Compound; System; Theory; Shortest N–W distance between the molecule and the surface (N in the molecule, W in the surface) [Å]; Shortest C–W distance between the molecule and the surface (C in the molecule, W in the surface) [Å]; Maximum relative elongation of the molecule's C–N bonds on adsorption [%]; Bader charge of the adsorbate [e]
pristine W(110); 1,2,4-triazole adsorbed, 1.13 nm² supercell; r²SCAN+rVV10; 2.11; 2.38; 11; -1.19